First-principles data

Calculations on tetragonal ThB2C2 (space group P4/mbm) with r2SCAN yield a shear modulus of 145 GPa and a Young's modulus of 353 GPa.